First-principles data

Calculations on gaseous IrF3(OH)⁻ (triplet, anion of: trifluoro(hydroxo)iridium) with ωB97X-D3(BJ) yield a shortest centre–ligand Ir–F bond distance of 1.925 angstrom, a longest Ir(center)–F(ligand) distance of 1.944 angstrom, a d(Ir–O) of 1.909 angstrom, a θ_min(F–Ir–F) of 90 deg, a ∠(F–Ir–F)_max of 177 deg and a smallest ∠(F–Ir–O) of 87 deg.